{"formula": "TaMnSb", "sg": "I4/mmm", "xc": "r²SCAN", "crystallographic density Dx [g/cm³]": 10.19, "energy relative to competing phases [meV atom⁻¹]": 25, "atomization energy per atom [eV atom⁻¹]": 4.75, "N(EF) [per eV per atom]": 0.47}